With r2SCAN+D3(BJ)-ATM+SOC, we obtain for a (001)-oriented surface of MgGaAs (#5) (film 15.0 angstroms in thickness) a work function of 3.27 eV.

With r2SCAN+rVV10, we obtain for a neutral O-site vacancy (VO) (next to 3 Si) in CdGa₂SiO₆ (#164) (40 atoms per supercell, pure elements as reference) a defect formation energy of 6.39 eV.